First-principles data

r2SCAN+rVV10 run on YAcS3 (Pnma) finished: crystal density = 5.22 g/cm^3, formation energy ΔE_cp relative to the most competing phases = -3 meV atom⁻¹, E_coh = 6.00 eV atom⁻¹
DFT (r2SCAN) run on Zr5N6 (Cmcm) finished: atomic volume = 12.3 A^3/atom
the study of adsorption in HSE06+D4 (starting from r2SCAN's structures) run on Sc3InO6(0 1 1) surface (Pcca) finished: ΔE_ads(OH) at the HSE06-D4 level = 1.03 eV
DFT (r2SCAN) run on Mo36N19 (Cm) finished: shear modulus of elasticity = 145 GPa, E-modulus = 378 GPa
DFT (r2SCAN) run on NaRhSn (Pnma) finished: magnetization M = 0.00 Bohr magnetons per atom
DFT (r2SCAN) run on Fe4GaB4 (Immm) finished: bulk modulus B_0 = 227 GPa
DFT (r2SCAN) run on Zn(OH)F (zinc hydroxide fluoride) (Pnma) finished: bulk modulus B_0 = 80 GPa
DFT (r2SCAN) run on Ti5PtB8 (P-6m2) finished: E_f = -1.04 eV atom⁻¹
DFT (r2SCAN) run on MnCo5Pt4 (P-1) finished: magnetization M = 1.51 Bohr magnetons per atom
r2SCAN+rVV10 run on Bi31MoAs16S32 (Pm) finished: shear modulus of elasticity = 22 GPa, E-modulus = 55 GPa
r2SCAN+U run on Ba4Fe3Cr(SO4)8 (P1) finished: magnetization M = 0.00 Bohr magnetons per atom
DFT (r2SCAN) run on La12Ru36Si23C (P-6m2) finished: atomic volume = 16.5 A^3/atom
DFT (PBEsol) run on Th2CuAu3 (P6/mmm) finished: E_f = -0.61 eV atom⁻¹
hybrid DFT (HSE06) run on K2NaAs (P6_3/mmc) finished: E_f = -0.42 eV atom⁻¹
DFT (r2SCAN) run on Cs2TiTeS2 (Cmcm) finished: E_f = -1.52 eV atom⁻¹
DFT (r2SCAN) run on LiGeS (R-3m) finished: E_f = -0.86 eV atom⁻¹